Simulation summary

PBEsol gives vanadium-site Cd in tetragonal zircon BiVO4 (space group I41/amd) (site fraction 1/6) a length of lattice vector a of 7.169 angstrom, a c-axis lattice parameter of 6.597 angstrom, an average distance from the dopant site to its 4 nearest neighbors of 2.117 angstrom and a volumetric strain based on volume per atom of -0.774 %.
HSE06+D3(BJ) predicts that a nanosheet of NbSiSe (space group P4/nmm) (N = 3 layers) has a computed band-gap energy of 0.00 eV.
LDA gives a (100) slab of Ti2C (titanium carbide) (space group Pnma) (5.0 Å thick) (remark: doubtful) a workfunction of 2.68 eV.
r²SCAN gives the (10-10) surface of AuIn (space group P63/mmc) (11.2 Å film) a mean nearest-neighbour distance of 2.802 angstrom, a slab thickness between the outermost nuclei of 9.592 angstrom and a shortest interatomic distance of 2.768 angstrom.